Simulation summary

crystal & symmetry & system & functional & result \\
\hline
trigonal InGa$_{2}$PAs$_{2}$ (11$\bar{2}$0) surface & #156 & film 10.3 angstroms in thickness & DFT (PBE) & γ$_{surf}$ 0.5 J/m^2 \\
BP & Imm2 & Sn substituting for P, under -1.2% of biaxial strain in the (110) plane, 1 in 16 & DFT (PBEsol) & lattice parameter a 3.159 Å; b-axis lattice constant 3.249 Å; cell parameter along the c axis 4.467 Å; average distance from the impurity site to the 4 nearest atoms 2.166 Å; relative change in volume per atom 1.282 % \\
trigonal Ti$_{2}$HfCN$_{2}$ & #156 & neutral Hf vacancy defect (Vac$_{Hf}$), 24-atom supercell, referenced to the pure elements & r2SCAN meta-GGA & E$_{form}$ 4.9 eV \\
diamond cubic Si & Fd-3m & (001) surface, 5.4 Å film, hydrogen-capped & HSE06 hybrid DFT & VBM depth below vacuum 5.9 eV \\
tetragonal VAl (110) surface & #123 & film 15.1 angstroms in thickness & DFT (PBEsol) & computed energy gap 0.0 eV \\
gallium sesquiselenide (Ga$_{2}$Se$_{3}$) & - & (010)-cut slab, t ≈ 12 Å, outermost Se atoms replaced with S & DFT (PBEsol) & CBM depth below vacuum 4.3 eV \\
hexagonal ordered Mg$_{0.625}$Hg$_{0.375}$ & #193 & - & LAK & mean density of states in a window of roughly ±0.4 eV centred on E$_{F}$ 0.275 states/eV per atom \\
Hf2Nb4B4C & C2 & - & PET-OMat-S (machine-learned potential) & G$_{Hill}$ 133.4 GPa; VRH Young's modulus 326.4 GPa; highest Γ-point phonon frequency of the simulation cell 661.5 cm⁻¹; alloy formation enthalpy from the C2 parent compounds Hf$_{2}$Nb$_{4}$C$_{5}$ and Hf$_{2}$Nb$_{4}$B$_{5}$ -18.03 meV per atom \\